Crystal & Functional & Remark & Calculated lower sheet's gap [eV] & Calculated upper sheet's gap [eV] \\
\hline
bilayer with SrFI on top of MoO$_{3}$ & HSE06 with r2SCAN's spin-orbit shift & unreliable, as it has next to no gap & 3.04 & 5.42 \\
bilayer with Mo$_{0.75}$W$_{0.25}$Se$_{2}$ on top of ZrSSe & HSE06 with r2SCAN's spin-orbit shift & - & 1.38 & 1.78 \\
WTeSe on PtSeTe & HSE06 with r2SCAN's spin-orbit shift & - & 1.13 & 1.49 \\
Mo0.25W0.75Se2 on WTeSe & HSE06 with r2SCAN's spin-orbit shift & - & 1.49 & 1.74 \\